Simulation summary

With DFT (r2SCAN), we obtain for trigonal Mg2YBaLi3Sb4 in P3m1, trigonal a density of 4.44 g/cm³, an energy above competing phases of 40 meV/atom and a cohesive energy of 3.15 eV/atom. Calculations on Ti3N2S2 in P-3m1 with DFT (r2SCAN) yield a density of 4.17 g/cm³, an energy above competing phases of 174 meV/atom, a cohesive energy of 5.79 eV/atom and a states at Fermi level of 0.43 per eV per atom. With DFT (r2SCAN), we obtain for orthorhombic CaB2C14 in Cmmm, orthorhombic a density of 1.93 g/cm³, an energy above competing phases of 27 meV/atom, a cohesive energy of 7.23 eV/atom and a states at Fermi level of 0.00 per eV per atom. With r2SCAN+U, we obtain for rhombohedral Al2MnGeO6 in R3, rhombohedral a density of 4.95 g/cm³.